According to DD-RSH-CAM, an Ag_i center in wurtzite aluminum nitride (P6_3mc, hexagonal) has a r_min(Ag–N), charge state q = +3 of 2.19 Å, a r_min(Ag–N), charge state q = +2 of 2.06 Å, a r_min(Ag–N), charge state q = +1 of 2.05 Å, a r_min(Ag–N), charge state q = 0 of 2.08 Å and a r_min(Ag–N), charge state q = -1 of 2.05 Å.